{"compound": "non-polar orthorhombic (Pbcn) Hf0.5Zr0.5O2 with Ga on 3.12% of the cation sites and Ta on 3.12% of the cation sites", "system": "stress-free, one quasi-random Hf15Zr15GaTaO64 cell", "method": "r2SCAN+rVV10", "cell volume normalized per cation site [Å^3]": 36.28}
{"compound": "gaseous CaF⁺", "system": "singlet, cation of: calcium monofluoride", "method": "ωB97X-D3(BJ)", "Hirshfeld charge q(Ca) [e]": 1.39, "Hirshfeld charge q(F) [e]": -0.39}
{"compound": "monoclinic hafnium oxide", "space_group": "P21/c", "system": "substitutional Co impurity at the Hf site (Co_Hf), charge -1, spin 2, about C1 symmetry, nucleus: Co with 5 O at 1.92 to 2.26 Å, part of the defect and with the most spin", "method": "PBEsol on HSE06 geometries", "remark": "transition-metal guests' couplings missed their lab check; the orbital term is left out, and may be large", "isotropic hyperfine coupling constant of ⁵⁹Co [MHz]": -126, "anisotropic ⁵⁹Co hyperfine parameter b (A∥ = a + 2b) [MHz]": 35.6}
{"compound": "clean (111) surface of copper", "system": "reaction [C2F3O2]* + HfCl4 → Cl* + [C2F3O2]HfCl3* at a full inhibitor layer of CF3COOH (bound by CF3COOH → C2O2F3* + ½ H2; 6.1 per nm²), supercell area 1.48 nm², p_gas = 10 Pa", "method": "transition-state theory on optB88-vdW//r2SCAN+rVV10", "remark": "not checked against measurements; from a constrained structure, not a true saddle; the top may be a constrained point on the way into the layer; with estimated vibrations", "Arrhenius E_a of the reaction from the adsorbed state at 250 °C [eV]": 1.77, "log10 k_fwd (k_fwd in s⁻¹, adsorbed reactant) at 250 °C": -4.0, "log10 of the reaction probability per surface collision at 250 °C": -16.8}
{"compound": "indium phosphide (InP)", "space_group": "F-43m", "system": "[110] compression with full transverse and shear relaxation", "method": "r²SCAN", "remark": "not checked against measurements; in r2SCAN an instability sets in before the peak", "first-peak true compressive stress of the perfect crystal [GPa]": 23.8, "compressive ε_eng at σ_peak [%]": 19, "ideal strength to Young's modulus ratio": 0.258}
{"compound": "bare (-111) surface of monoclinic ZrO2", "system": "reaction Hf(NMe2)4 → Hf(NMe2)3* + NMe2* (dissociative adsorption), cell cross-section 1.33 nm² parallel to the surface", "method": "r2SCAN+rVV10", "remark": "this method missed its lab check on barriers; a higher saddle may lie on the way", "E_a (relative to the adsorbed state) [eV]": 0.84, "transition state energy with respect to the isolated reactants [eV]": -2.89, "reverse reaction barrier [eV]": 0.34}
{"compound": "*AlH2Cl → *AlH2 + *Cl on theta-CuAl2(001) (Al-terminated)", "method": "RPBE//rev-vdW-DF2", "transition-state energy relative to the adsorbed reactant [eV]": 0.25, "E_TS − E(gas-phase reactant) [eV]": -1.05}
{"compound": "wurtzite gallium nitride", "system": "substitutional Mn impurity at the Ga site (Mn_Ga), charge -1, spin 5/2, about C3v symmetry, nucleus: N with 3 Ga at 1.90 to 1.91 Å and 1 Mn at 2.08 Å, 2.08 Å from the atom with the most spin", "method": "r2SCAN on HSE06 geometries", "e²Qq/h (¹⁴N) [MHz]": -1.48, "Voronoi spin population of the atom [electrons]": 0.075}
{"compound": "solid Sn2(OiPr)2Cl2", "system": "molecular solid, space group: P21/c, formula units per primitive cell: 2", "method": "PBE0-D4//rev-vdW-DF2", "remark": "the same calculation in rev-vdW-DF2 missed its lab check on differences between like compounds; melting and decomposition are ignored; this method overstates metal-organics' vapor pressures, on average over tenfold; the molecule's bonding changes as it leaves the crystal", "vapour pressure at 25 °C expressed as log₁₀(p/Pa)": -4.5, "vapour pressure at 125 °C expressed as log₁₀(p/Pa)": 1.2, "vapour pressure at 175 °C expressed as log₁₀(p/Pa)": 3.0, "vapour pressure at 225 °C expressed as log₁₀(p/Pa)": 4.5, "sublimation point at 1 Torr [K]": 422}
{"compound": "the reaction Al(C2H5)* + H* → Al* + C2H6* on Al-terminated RuAl(100)", "method": "harmonic transition-state theory on rev-vdW-DF2", "remark": "this method missed its lab check on barriers; a lower minimum lies just before the saddle", "log10 k_fwd (s⁻¹ per site, unit coverages) at 200 °C": -1.0, "log10 k_fwd (s⁻¹ per site, unit coverages) at 300 °C": 1.5, "log10 k_fwd (s⁻¹ per site, unit coverages) at 400 °C": 3.3}
{"compound": "Zn_Si in MoSi2(112) (tetragonal phase, Si termination, depth 0.5 Å)", "method": "rev-vdW-DF2", "height of the zinc atom over the uppermost atoms of the pristine surface [Å]": -0.15, "off-center displacement of Zn [Å]": 0.32, "d_min(Zn–Si) [Å]": 2.49, "d_min(Zn–Mo) [Å]": 2.71, "Bader charge of the zinc atom [e]": 0.10, "maximum host-atom displacement Δr_max [Å]": 0.24}
{"compound": "C_Se point defect in unsupported puckered 2D GeSe", "method": "r2SCAN+rVV10", "remark": "the carrier is lower when delocalised; such values missed their lab check", "trap level E_t − E_v (0/+) [eV]": -0.68, "trap depth E_c − E_t (0/+) [eV]": 2.29, "ε(+1/0) − E_vac [eV]": -5.67}
{"compound": "gas-phase reaction SnH2F2 → SnHF2 + H", "method": "PBE0-D3(BJ)", "bond-breaking enthalpy at 298 K [kJ/mol]": 292.8, "ΔS of reaction at T = 298 K and p = 1 bar [J/(mol K)]": 123}
{"compound": "gas-phase ion-pair formation e⁻ + TeH(SiMe3) → TeH⁻ + SiMe3⁺ + e⁻", "method": "ωB97M-V//ωB97X-D3(BJ)", "remark": "not checked against measurements", "thermochemical threshold at 0 K [eV]": 7.02}
{"compound": "fully oxygen-covered TiN(111), with the O adatoms extending the N sublattice and a third of them carrying H", "system": "C atom (in C4H8O; bonded to 3 H and C) of reacted butanal (turned into C4H9O2 (with OH from the slab, on Ti)), surface coverage 1.08 nm⁻²", "method": "PBEsol ΔSCF on r2SCAN+rVV10 geometries", "remark": "its lab check passed, but had no case like this; an idealized termination; other products may be lower; the hole is probably overscreened in this small cell", "binding energy of the C 1s photoemission line (zero at the Fermi level, calibrated using one measured line) [eV]": 285.48}
{"compound": "Mg-for-In substitution in the near-interface region of an a-Al2O3/bixbyite In2O3(001) stack", "system": "3.8 Å away from interface 1, within the bixbyite In2O3", "method": "r²SCAN", "remark": "one site in one model; the same calculation in HSE06 missed its lab check", "thermodynamic charge transition level ε(+1/-1) above the valence-band maximum of bixbyite In2O3 [eV]": 0.19}
{"compound": "the gas-phase dissociative ionization e⁻ + GeMe(OH) → GeMe + OH⁺ + 2 e⁻", "method": "r2SCAN-D4//ωB97X-D3(BJ)", "remark": "not checked against measurements", "thermochemical threshold at 0 K [eV]": 17.32}
{"compound": "gas-phase dissociative electron attachment e⁻ + GaCl2(NHtBu) → GaCl2 + NHtBu⁻", "method": "ωB97M-V//ωB97X-D3(BJ)", "remark": "not checked against measurements", "thermochemical threshold at 0 K [eV]": 2.71}
{"compound": "quartz (silica)", "space_group": "P3221", "system": "N–As complex (N_O–As_Si), charge -1, spin 1/2, about C1 symmetry, nucleus: Si with 4 O at 1.60 to 1.63 Å, 3.08 Å from the atom with the most spin", "method": "r2SCAN on HSE06 geometries", "remark": "this charge is never the stable one; the isotropic part lacks core polarization", "A_iso(²⁹Si) [MHz]": 11.6, "anisotropic HF interaction constant b for ²⁹Si (defined by A∥ = a + 2b) [MHz]": -0.86}
{"compound": "isolated F⁰–Ar⁰ atom pair", "system": "pair energy minus the sum of the isolated-atom energies, lowest state found", "method": "scalar-relativistic LDA", "remark": "not checked against measurements", "pair potential V(r) at r = 0.35 Å [eV]": 1055.5, "pair potential V(r) at r = 0.4 Å [eV]": 769.8, "pair potential V(r) at r = 0.45 Å [eV]": 582.0, "pair potential V(r) at r = 0.5 Å [eV]": 445.3, "pair potential V(r) at r = 0.6 Å [eV]": 251.2, "pair potential V(r) at r = 0.7 Å [eV]": 140.3}
{"compound": "a-Si3N4 slab terminated by NH2 (4.3 nm⁻²) and NH (4.3 nm⁻²)", "system": "HfCl4 adsorbed on a full inhibitor layer of pivalic acid (bound by tBuCOOH + NH2* → C5H9O2* + NH3; 3.4 per nm²), less one molecule per cell,, cell footprint 1.16 nm²", "method": "r2SCAN+rVV10", "remark": "one patch of a glass that a learned potential made; the slab has a lower form", "nearest-neighbour distance from the molecule's Cl to surface H [Å]": 2.34, "nearest-neighbour distance from the molecule's Hf to surface N [Å]": 2.60, "minimum interatomic distance between Hf of the adsorbed molecule and O of the inhibitor layer [Å]": 2.09, "vertical position of the precursor's Hf atom relative to the topmost non-hydrogen atom of the unperturbed layer, positive above [Å]": -2.5, "Bader net charge of the adsorbate [e]": -0.10}
{"compound": "Si", "space_group": "Fd-3m", "system": "Sn on Si's site at the 30° Shockley partial, Burgers vector 1/6⟨112⟩, line along ⟨110⟩, glide plane (111), core structure: glide set, with its core atoms paired along the line, one defect per 15.4 Å of line", "method": "HSE06 on r2SCAN geometries", "remark": "not checked against measurements", "ground-state charge of the core-segregated defect with E_F at the middle of the band gap [e]": 0.00, "equilibrium charge state q in the bulk for E_F = E_VBM + E_g/2 [e]": 0.00}
{"compound": "gas-phase dissociation InMe(hfac)⁻ → InMe⁻ + hfac", "system": "hfac: hexafluoroacetylacetonato", "method": "ωB97M-V//ωB97X-D3(BJ)", "remark": "not checked against measurements", "dissociation energy D_0 [eV]": 4.94}
{"compound": "GaAs(100)-(2×2), ending in As-S pairs", "system": "surface As atom (bonded to S and 2 Ga; level with the surface's top heavy atom; one of 4 alike)", "method": "r2SCAN ΔSCF on r2SCAN+rVV10 geometries", "remark": "its lab check passed, but had no case like this", "ΔBE(As 3d5/2) vs. the substrate peak [eV]": 0.38, "initial-state As 3d5/2 chemical shift referenced to the substrate signal [eV]": 0.27, "final-state component of the As 3d5/2 CLS (referenced to the substrate line) [eV]": 0.11}